Rb2S4Sn2Sr in C2/m (-1% biaxial strain in the (001) plane) was studied in evGW@r²SCAN, where its calculated Eg^dir equals 2.056 eV. Ba4Sr3MgGe4 in Pm (+2.25% biaxial strain in the (001) plane, other dimensions held) was studied in HSE06, where its calculated Eg^dir equals 0.541 eV and its average in-plane stress (σxx + σyy)/2 (tensile > 0) equals 1.400 GPa. C7H8N4S in P21 was studied in r²SCAN+D3(BJ) (remark: doubtful: the cell isn't fully relaxed), where its calculated Eg^dir equals 2.951 eV. Al5AsN3P in Imm2 (-1% biaxial strain in the (010) plane) was studied in HSE06, where its calculated Eg^dir equals 0.902 eV. Within GW (G0W0 from r²SCAN), Ca4MgSTe4 in Immm is found to have a calculated Eg^dir of 3.226 eV. Within HSE06, Cd7STe6 in R3m is found to have a calculated Eg^dir of 1.214 eV. C23H11F5Te2S2 in P-1 was studied in HSE06+D3(BJ), where its calculated Eg^dir equals 2.290 eV, its Hill shear modulus equals 3.77 GPa, its aggregate Young's modulus Y (VRH) equals 10.02 GPa and its Voigt-Reuss-Hill Poisson ratio ν_VRH equals 0.328. Within r2SCAN, BrSbTe in P3m1 is found to have a calculated Eg^dir of 1.063 eV.